Calculated properties

At the r²SCAN level, Ta diffusion along the Σ7 (21-30)[0001] symmetric tilt grain boundary in hcp Ru (remark: this method missed its lab check) shows a segregation energy from its most stable site in bulk Ru (negative if bound) of -1.02 eV.